[r2SCAN meta-GGA] SiGe (P1): ΔE_mix vs. R-3 Ge and R-3 Si = 17.15 meV/atom